First-principles data

Formula & Space group & System & Method & Remark & Result \\
\hline
subsurface interstitial N under the Rh(100) surface & - & the most weakly bound atom of an adsorbed layer of 10.4 N atoms/nm² (6 per cell), with the others left on the surface, most stable site up to 2.15 Å deep & rev-vdW-DF2 & a whole plane shifted sideways, so it may depend on the slab's size; metastable, as a structure with one of the layer's atoms under the surface lies lower & h_N above the clean-surface top atomic plane -0.61 Å; shortest N–Rh distance 1.88 Å; distance from N to its nearest N neighbor in the adlayer 3.21 Å; net Bader charge of N -0.74 e \\
CH3C(CH2)CH3 adsorbed on Al-terminated θ-CuAl2(001) precovered with 2.7 (Cp) per nm² & - & A = 1.83 nm² & RPBE//rev-vdW-DF2 & the same calculation in rev-vdW-DF2 missed its lab check on clean surfaces; the clean surface's cell may differ in width; it binds differently on the clean surface & ΔE$_{ads}$ relative to the clean surface (positive = weaker adsorption) 0.45 eV \\
anatase TiO$_{2}$ (I41/amd) doped with Ce on 1.56% of the Ti sites (4.6×10²⁰ cm⁻³) & - & periodically repeated neutral dopants, lattice constants fixed at the undoped r2SCAN values, no SOC & r2SCAN meta-GGA & not checked against measurements & CB group velocity divided by that of the pristine host, corrected for supercell folding and taken at the level one electron per impurity atom would reach 0.92; Bloch spectral weight of the unfolded CB where E$_{F}$ would lie if each dopant donated one electron 77 %; projection of the conduction band onto Ce atoms at the Fermi energy for one electron per dopant atom 11 %; projection of the pristine host conduction band onto the atom the dopant replaces, at the Fermi energy assuming one electron per dopant 1.5 % \\
the aqueous equilibrium [Sb(OH)3] + C10H16N2O8 ⇌ [Sb(C10H13N2O8)] + 3 H2O & - & ligand, in any protonation state: ethylenediaminetetraacetate & r2SCAN-D4/SMD//B3LYP-D4 with 12 explicit outer waters & not checked against measurements, and ωB97M-V/SMD's mean absolute error on binding constants is 2.5 log units & log10 equilibrium constant (25 °C) 5.3 \\
an extra In atom in amorphous CaMgSi2O6 & - & charge +3, Fermi level at mid-gap, mean over cells' lowest sites & HSE06 on r2SCAN geometries & not checked against measurements; a learned potential made the glass & solution energy relative to a free In atom -1.37 eV \\
bulk CuCl & F-43m & etch reaction CuCl(s) + 2 PMe3(g) → CuCl(PMe3)2(g) & RPBE//r2SCAN+rVV10 & only r2SCAN+rVV10 has a lab check's verdict & ΔE$_{overall}$ per atom removed -1.18 eV \\
diamond(100)-(2×1):F, one F on each dimer atom & - & etch step (*C)2(*CF)CF + H(g) → (*C)(*CF)CHF + *C• (H• breaking the C-C back bond), cell area 1.01 nm² & HSE06-D3(BJ)//r2SCAN+rVV10 & not checked against measurements & E$_{ads}$ before reaction (negative = bound) -0.02 eV; energy change from the separated reactants to the product 1.44 eV \\
*SiH$_{4}$ → *SiH$_{3}$ + *H on Ir(211) predosed with silicon to 3.7 atoms nm⁻² & - & A = 1.09 nm² & RPBE//rev-vdW-DF2 & no saddle was found on the path; a reactant or product has no intact minimum; further bonds break past the saddle & highest energy on the proposed pathway, relative to the vapor-phase reactant 0.09 eV \\
SiH(CH3)3 adsorbed on the bare (111) surface of Pd & - & molecularly adsorbed at 0.95 per nm² & r2SCAN+rVV10 & at best metastable, as a reacted form is lower in r2SCAN+rVV10 & shortest interfacial H-Pd bond, adsorbate H to substrate Pd 2.14 Å; largest change in carbon-hydrogen bond length on adsorption 0.018 Å \\
layered hexagonal AlN, held flat, with Zr substituted on 6.25% of cation sites and 2.08% of cation sites left vacant for charge compensation & - & in-plane lattice fixed to that of wurtzite (0001) at +3% biaxial strain, one Al$_{44}$Zr$_{3}$N$_{48}$ special quasirandom structure & r2SCAN+rVV10 & - & mean q$_{B}$(Al) 2.53 e; mean q$_{B}$(Zr) 2.33 e; mean q$_{B}$(N) -2.46 e \\
cristobalite-like GeSe$_{2}$ & #122 & Ta$_{\mathrm{i}}$ & HSE06 hybrid DFT & a lower state may be missing; a charge may not be stable; this method missed its lab check on levels & zero-phonon line (ZPL) for hole capture at q = 0 1.32 eV; lattice relaxation energy for hole capture by the 0 charge state 0.34 eV; peak photon energy emitted if hole capture by the 0 charge state is radiative 0.97 eV; spectral width of the emission at T = 300 K (h⁺ capture, initial q = 0) 0.32 eV \\
germanium interstitial in amorphous Zr$_{41}$Si$_{11}$N$_{48}$ & - & starting positions at the largest voids, after relaxation, mean over sites & r2SCAN meta-GGA & not checked against measurements; a learned potential made the glass; an estimate, as the glass settled further at some sites & E$_{sol}$ (ref. bulk Ge) 0.28 eV \\
RuSi & #221 & Re diffusing by the vacancy mechanism, substitutional on the Si site, paired with V_Si & r2SCAN meta-GGA & not checked against measurements; activation energies built on it missed their lab check & migration barrier in all three dimensions 2.49 eV; E$_{saddle}$,max (solute hops) − E$_{min}$ (solute–vacancy pair) 2.49 eV \\
nitrided SiO2 on the polar faces of 4H-SiC & - & interstitial H (charge -1; 0.5 Å into the amorphous SiO2 from the interface at the C face (000-1) of 4H-SiC; nearest its centre are H at 0.0 Å, O at 1.0 Å and C at 1.6 Å) in a stack & PBEsol on HSE06 geometries & atoms' shifts narrowly missed their lab check; one small model of the interface; its carriers may lie in a trap of the stack's own; the H stays a proton, with its electrons on the stack's own atoms & defect-induced initial-state ΔE$_{B}$(N 1s) for one atom at a distance of 2.8 Å from the defect center -0.59 eV; defect-induced initial-state ΔE$_{B}$(N 1s) for one atom at a distance of 3.0 Å from the defect center -0.50 eV; defect-induced initial-state ΔE$_{B}$(O 1s) for one atom at a distance of 3.0 Å from the defect center -0.37 eV; defect-induced initial-state ΔE$_{B}$(Si 2p) for one atom at a distance of 3.0 Å from the defect center -0.78 eV; defect-induced initial-state ΔE$_{B}$(O 1s) for one atom at a distance of 3.1 Å from the defect center -0.72 eV; defect-induced initial-state ΔE$_{B}$(O 1s) for one atom at a distance of 3.3 Å from the defect center -0.68 eV \\
decomposition of adsorbed SiH$_{2}$I to adsorbed SiH$_{2}$ and adsorbed I on silicon-terminated HfSi(210) (indexed with b < c < a) & - & - & rev-vdW-DF2 & - & stretched Si-I bond length in the TS geometry (bond breaking) 3.03 Å; magnitude of the imaginary vibrational wavenumber at the saddle point, slab kept rigid 46 cm-1; Q$_{ads}$^TS (Bader, net) -0.76 e; ZPE(TS) − ZPE(reactant state) -0.01 eV \\
4H-SiC & - & nearest-neighbor Be$_{\mathrm{Si}}$–Cl$_{\mathrm{C}}$ pair, lowest formation energy configuration for each q & HSE06 hybrid DFT & not checked against measurements & formation enthalpy change ΔH$_{f}$ of the defect (q = +1, E$_{F}$ = E$_{VBM}$) at -1.5% hydrostatic volumetric strain 146 meV; formation enthalpy change ΔH$_{f}$ of the defect (q = +1, E$_{F}$ = E$_{VBM}$) at +1.5% hydrostatic volumetric strain -148 meV; formation enthalpy change of the defect in charge state +1 with -2% equibiaxial strain in the (001) plane, Fermi energy at the valence-band edge 426 meV; formation enthalpy change of the defect in charge state +1 with +2% equibiaxial strain in the (001) plane, Fermi energy at the valence-band edge -293 meV; strain-induced shift in formation energy for the lowest-energy defect orientation, uniaxial stress along [100], -1% strain, q = +1, E$_{F}$ = E$_{VBM}$ 135 meV; strain-induced shift in formation energy for the lowest-energy defect orientation, uniaxial stress along [100], +1% strain, q = +1, E$_{F}$ = E$_{VBM}$ -43 meV \\
Ti_Sc substitutional defect at the coincidence-site interface of Al$_{3}$Sc(111) and N-terminated WC-structured TaN(0001) & - & area per solute 0.87 nm², supercell with 1:4 surface cells, rotation angle 0°, in-plane strains in TaN of -1.6% and -1.6% & r2SCAN meta-GGA & this method missed its lab check; an idealized interface, with no sites tried inside the TaN; the conductor would break within itself first; the fracture surfaces are metastable & free-surface minus interface segregation energy per solute atom (Rice-Wang, negative = embrittling), with the solute on the Al$_{3}$Sc fracture surface -0.27 eV; change in interfacial work of separation ΔW$_{sep}$ per area, solute on the Al$_{3}$Sc side after fracture -0.05 J m-2 \\
OH-terminated α-cristobalite SiO$_{2}$(101) with 4.9 single Si-OH groups per nm² & - & band of the Sn-O stretch of OH bonded to Sn (one mode per cell) at the reacting site after the step Sn-O-H* + HfCl4 → Sn-O-HfCl3* + HCl (earlier: SnCl4 binds at O-H and loses Cl as HCl, then H2O replaces the grafted group's Cl with OH, releasing HCl (three times)), simulation cell of 1.6 nm² & DFT (PBEsol) & not checked against measurements; the product may have lower forms & IR intensity per cell from the dynamic dipole normal to the surface 18 km/mol \\
a-InZnO (In:Zn = 1:5) & - & In atom (neighbours O at 2.07, 2.08, 2.13, 2.14 and 2.18 Å; nearest metal Zn at 2.82 Å; 5.03 Å from the defect) at an O vacancy holding one H (charge 0; as H on metal; the missing O was bonded to 2 In and 1 Zn; nearest metals Zn at 2.0 Å, In at 2.1 Å, In at 2.6 Å, Zn at 2.8 Å and Zn at 3.0 Å) & LAK on r2SCAN geometries & a learned potential made the glass; it may ionize in a larger cell; this form is never the stable one in HSE06 & site-projected s spin magnetisation (PAW sphere) 0.003 electrons; l = 1 projected spin population in the atom's PAW augmentation sphere 0.003 electrons; d-orbital spin population in the atom's PAW sphere 0.001 electrons \\
hydroxylated (0001) surface of α-Al$_{2}$O$_{3}$ at a bridging OH coverage of 15.3 nm⁻² & - & gain peak (mostly the O-H stretch of hydrogen-bonded OH bonded to two Al and Hf; the lower in wavenumber of 2 such) in the infrared difference spectrum (after less before, reacting groups only, field normal to the surface, 20 cm-1 line width) of the step O-H* + HfBr4 → O-HfBr3* + HBr, simulation cell of 1.4 nm² & r2SCAN+rVV10 & not checked against measurements; the product may have lower forms & IR intensity gain per cell, expressed as a single line of equal peak height 4.8 km/mol \\
NH$_{2}$ adsorbed on C$_{2}$H$_{5}$-precovered Ru(0001) with 5.9 C$_{2}$H$_{5}$ per nm² & - & A = 1.02 nm² & rev-vdW-DF2 & - & net Bader charge of the adsorbate -0.37 e; adsorption-induced work function change 0.11 eV; upper end of the adsorbate's harmonic vibrational spectrum 3399 cm-1 \\
hexagonal La$_{2}$O$_{3}$ & #164 & Cr$_{\mathrm{La}}$, total magnetization (μB): 1 for q = +4, 0 for q = +3 & HSE06 hybrid DFT & an unsure charge correction; such energies were too low in their lab check & E$_{em}$^vert (e⁻ capture, initial q = +4) 3.80 eV \\
vapor-phase ligand metathesis of RhCl₃ with SiH₂Cl₂ giving RhHCl₂ and SiHCl₃ & - & - & r2SCAN-D4//ωB97X-D3(BJ) & not checked against measurements; a ground state's spin is unsure & 298 K activation enthalpy for the singlet channel measured from the separated-reactant asymptote -96.1 kJ mol⁻¹ \\
wurtzite ZnS containing 8.33 at.% calcium relative to total cations & - & fully relaxed, single Zn$_{44}$Ca$_{4}$S$_{48}$ SQS, single domain & DFT (PBEsol) & not checked against measurements & stiffness matrix element C11 112 GPa; stiffness matrix element C12 59 GPa; stiffness matrix element C13 49 GPa; stiffness matrix element C33 110 GPa; stiffness matrix element C44 25 GPa \\
ZrSi$_{2}$ & #63 & C trapped at a vacancy of Zr, C neighbouring 3 Si and 1 Zr, vacancy creation included, C from CH$_{4}$ precursor giving off H$_{2}$, Zr removed to its elemental phase & r2SCAN meta-GGA & not checked against measurements & solution energy without ZPE correction 6.46 eV; ZPE-corrected solution energy 5.91 eV \\
Mo(110)/wz-Al$_{0.67}$Sc$_{0.33}$N(0001)/Mo(110) heterostructure under short-circuit conditions & - & 8 cation planes thick, ordered alloy with zigzag chains of the rarer cation, bcc Mo strained to fit the film, abrupt single-domain model, polarized from bottom to top, with one N vacancy in the outermost layer at the top interface, one per 83 Å², neutral cell, planes counted from the interface that the polarization points away from & r2SCAN+rVV10 & not checked against measurements & change in band position relative to the Fermi level in cation plane 7 on introducing the defect -0.22 eV; change in band position relative to the Fermi level in cation plane 8 on introducing the defect -0.18 eV \\
breaking of the Si-N bond in a cluster model of SiBN, SiF$_{3}$-NHBH$_{2}$, on reaction with OH⁻ in the aqueous phase & - & 3 added explicit waters, c(etchant) = 1 mol/L, along the associative path & PBE0-D3(BJ)/SMD//B3LYP-D4 & this method missed its lab check; the change with temperature is unreliable; ωB97M-V's Si-N barriers are far below those from measured etch rates & log10(k$_{Eyring}$/s⁻¹) per bond at 80 °C with 1 mol/L etchant -0.5 \\
diamond cubic Si & Fd-3m & O on Si's site, net spin 0 μB at charge 0 and 1 μB at charge -1 & r2SCAN meta-GGA & it has rearranged away from the named sites; such barriers missed their lab check, and real ones can be far lower & Marcus activation energy for electron capture by the defect in charge state 0 0.00 eV; Marcus barrier for hole capture in charge state -1 0.60 eV \\
*OCFO → *CO$_{2}$ + *F over Cu(111) & - & - & harmonic transition-state theory on optB88-vdW//rev-vdW-DF2 & the same calculation in rev-vdW-DF2 missed its lab check on barriers & log10(k$_{1}$/s⁻¹), forward step, T = 200 °C 8.5; log10(k$_{1}$/s⁻¹), forward step, T = 300 °C 9.4; log10(k$_{1}$/s⁻¹), forward step, T = 400 °C 10.1; log10 of the reverse rate coefficient in s⁻¹ per surface site at 300 °C, for unit coverages of the reacting species 5.2 \\
hydroxylated monoclinic ZrO2(-111), with 4.5 bridging OH per nm² & - & ordered monolayer of the silanetriol C10H7F17O3Si (O-H* + R-Si(OH)3 → O-Si(OH)2R* + H2O, R = 1H,1H,2H,2H-perfluorodecyl), 2.25 molecules per nm², 1 per cell & BEEF-vdW on rev-vdW-DF2 geometries & not checked against measurements; the silanes aren't cross-linked; protons moved, so the layer isn't quite the equation's product; includes a rearrangement of the surface & reaction energy per molecule relative to the uncoated surface and gas-phase molecules (negative = favorable) -1.97 eV \\
β-Si$_{3}$N$_{4}$(0001) (NH$_{2}$: 6.0 nm⁻², NH: 6.0 nm⁻²) & - & band of the rock of NH2 bonded to Si (3 modes per cell) at the reacting site before the step N-H* + Si(nPr)Cl3 → N-Si(nPr)Cl2* + HCl, simulation cell of 1.5 nm² & DFT (PBEsol) & not checked against measurements & IR intensity per cell from the dynamic dipole normal to the surface 1.9 km/mol \\
Cu self-diffusion along the coincidence interface of Cu(111) with Ta-terminated trigonal Ta2N(0001) & - & matched at 13:9 surface cells, rotated by 13.9°, Ta2N strained by -1.2% and -1.2% & DFT (PBEsol) & the same calculation in r2SCAN missed its lab check; an idealized interface & Q along [-101] (formation + migration) 1.46 eV; Q along [1-21] (formation + migration) 1.46 eV; activation energy in the easiest direction minus the bulk value -0.61 eV \\